Computed values

| Crystal | System | Functional | Remark | Result |
|---|---|---|---|---|
| layered hexagonal (held flat) Al0.75Sc0.25N with Gd on 12.5% of the cation sites | stress-free, one quasi-random Al30Sc12Gd6N48 cell | HSE06 on r2SCAN+rVV10 geometries | this method missed its lab check; 4f levels left out | calculated band gap (counting any defect levels) 2.53 eV |
| isolated neutral He–B atom pair | lowest electronic state found, interaction energy divided by the bare nuclear Coulomb repulsion | scalar-relativistic r2SCAN | not checked against measurements | Coulomb screening factor for atoms 2 Å apart 0.00368; Coulomb screening factor for atoms 2.2 Å apart 0.00223; Coulomb screening factor for atoms 2.4 Å apart 0.00132; Coulomb screening factor for atoms 2.6 Å apart 0.000782 |
| reaction [Co(NH<sub>2</sub>OH)(H<sub>2</sub>O)<sub>5</sub>]²⁺ + NH<sub>2</sub>OH ⇌ [Co(NH<sub>2</sub>OH)<sub>2</sub>(H<sub>2</sub>O)<sub>4</sub>]²⁺ + H<sub>2</sub>O in aqueous solution | ligand, in any protonation state: hydroxylamine | ωB97M-V/SMD//B3LYP-D4 with 12 explicit outer waters | this method missed its lab check; the method's mean absolute error on like measurements is 1.8 log units | log10 of the association constant at 25 °C 3.1; ΔG°_rxn(25 °C) -18.0 kJ/mol |
| AlMeCl2 adsorbed on Si(100)-(2×1), with one Cl on each dimer atom | coverage 0.85 per nm², reacted: split into AlCl3 (with Cl from the surface, unbound) and CH3 (on Si), 1 Al-C bond opened | r2SCAN+rVV10 | not checked against measurements; counts from the monomer, though the vapour can be largely dimers; other products may be lower | reactive adsorption energy from the gas (negative if exothermic) -1.06 eV |